DFT results

MS0 run on FrRb3TeSe (I2_12_12_1, #24) finished: FrRb3Te2–FrRb3Se2 mixing energy (P-4m2 endmembers as reference) = 5.847 meV/atom